indium tantalum fluoride (In2TaF8) (P-1) / r2SCAN+rVV10 / visible light transmission (VLT) through a 10 nm film 96 % / spectral width of the hyperbolic regime 0.83 eV / average imaginary part of the interband relative permittivity (800–2500 nm) 0.37